Th2CoNi [P21/m, monoclinic] was studied in DFT-r2SCAN, where its Fermi-level DOS including spin-orbit effects equals 0.65 per eV per atom.

Y2ScSnC [P4/mmm] was studied in DFT-r2SCAN, where its Fermi-level DOS including spin-orbit effects equals 0.47 per eV per atom.